DFT results

| compound | case | functional | remark | result |
|---|---|---|---|---|
| hydroxylated monoclinic HfO2(-111), with 2.3 terminal OH and 2.3 bridging OH per nm² | band of the O-H stretch of hydrogen-bonded OH bonded to two Hf (one mode per cell) at the reacting site before the step Mo(CO)6 → Mo(CO)5* + CO, 1.3 nm² cell | r²SCAN+rVV10 | - | average length of the stretching bonds 0.997 Å; longitudinal Cartesian force constant between the bonded atoms 34.0 eV/Å²; H···O hydrogen-bond length 1.73 Å |
| H-terminated Si(110) (one H per surface Si atom) | band of the symmetric Mo-O stretch of O bonded to Mo (one mode per cell) at the reacting site after the step Si-H* + MoO2Cl2 → Si-MoO2Cl* + HCl, in-plane cell area of 1.3 nm² | r²SCAN+rVV10 | the product may have lower forms | average length of the stretching bonds 1.685 Å; longitudinal Cartesian force constant between the bonded atoms 48.9 eV/Å² |
| pristine (0001) face of beta-Si$_3$N$_4$ | band of the C-C stretch of CH3 bonded to C (mixed with the rock of CH3 bonded to C; N-C stretch of CH3 bonded to N; the higher in wavenumber of 2 such; one mode per cell) at the reacting site after the step Hf(NEtMe)4 → Hf(NEtMe)3* + NEtMe*, in-plane cell area of 1.5 nm² | DFT (PBEsol) | the product may have lower forms | average length of the stretching bonds 1.515 Å |
| low-cristobalite SiO$_2$(101) (single-silanol coverage: 4.9 nm⁻²) | band of the O-H stretch of hydrogen-bonded OH bonded to Si (the higher in wavenumber of 2 such; one mode per cell) at the reacting site after the step O-H* + SiMe2(NMe2)2 → O-SiMe2(NMe2)* + HNMe2, in-plane cell area of 1.6 nm² | DFT (PBEsol) | the product may have lower forms | average length of the stretching bonds 0.997 Å |